PBE+D3(BJ) predicts that HfSe<sub>2</sub> (space group P-3m1, #164) (at 2 GPa) has a lowest optical phonon at the zone centre (negative if imaginary) of 106.9 cm⁻¹.

DFT-PBEsol predicts that Na3As-type Na<sub>3</sub>Sb (uniaxial ε_[1-100] = +3%, ε<sub>⊥</sub> = 0) has a lowest optical phonon at the zone centre (negative if imaginary) of 41.52 cm⁻¹.

DFT-PBE predicts that In2CTe (space group R3m) (+2% biaxial strain in the (0001) plane) has a lowest optical phonon at the zone centre (negative if imaginary) of 54.95 cm⁻¹.

PET-OMAD-S (machine-learned potential) predicts that SiSn (space group I-4m2, #119) has a lowest optical phonon at the zone centre (negative if imaginary) of 44.18 cm⁻¹.

DFT-PBE predicts that wurtzite CdSe (space group P6<sub>3</sub>mc, #186) (-2% uniaxial strain parallel to [0001]) has a lowest optical phonon at the zone centre (negative if imaginary) of 35.35 cm⁻¹.

DFT-PBEsol predicts that In<sub>4</sub>PAs<sub>3</sub> (space group P-43m, #215) has a lowest optical phonon at the zone centre (negative if imaginary) of 50.82 cm⁻¹.

DFT-PBE gives AlInSc<sub>2</sub>N<sub>4</sub> (space group P2/m, #10) a lowest optical phonon at the zone centre (negative if imaginary) of 132.2 cm⁻¹.

rVV10 predicts that CrBr<sub>2</sub> (space group C2/m, #12) (at 1.5 GPa) (remark: not the ground state) has a lowest optical phonon at the zone centre (negative if imaginary) of 74.73 cm⁻¹.

MACE-MPA-0 (machine-learned potential) gives Ti<sub>2</sub>AlCuO<sub>6</sub> (space group R3, #146) a lowest optical phonon at the zone centre (negative if imaginary) of 76.46 cm⁻¹.

PET-OMAD-S (machine-learned potential) predicts that PtH<sub>4</sub> (space group I4<sub>1</sub>md, #109) (+2% biaxial (001) strain at constant perpendicular cell length) has a lowest optical phonon at the zone centre (negative if imaginary) of -86.31 cm⁻¹.

DFT-PBE gives CSi<sub>2</sub>O<sub>6</sub> (space group C222, #21) a lowest optical phonon at the zone centre (negative if imaginary) of -141.1 cm⁻¹.

GFN1-xTB (tight binding) predicts that Si<sub>3</sub>Ge<sub>5</sub> (space group P-43m, #215) has a lowest optical phonon at the zone centre (negative if imaginary) of 69.58 cm⁻¹.

DFT-PBEsol predicts that InCo<sub>2</sub>Ge (space group Fm-3m, #225) has a lowest optical phonon at the zone centre (negative if imaginary) of 158.4 cm⁻¹.

DFT-PBEsol gives hcp Ir (space group P6<sub>3</sub>/mmc, #194) a lowest optical phonon at the zone centre (negative if imaginary) of 125.7 cm⁻¹.

DFT-PBEsol predicts that MgHg<sub>2</sub>STe<sub>2</sub> (space group Imm2, #44) has a lowest optical phonon at the zone centre (negative if imaginary) of 13.89 cm⁻¹.

DFT-PBE predicts that a freestanding sheet of MoS<sub>2</sub> (uniaxial Δa/a<sub>0</sub> = +3%, with a the shortest lattice vector) has a lowest optical phonon at the zone centre (negative if imaginary) of 270.2 cm⁻¹.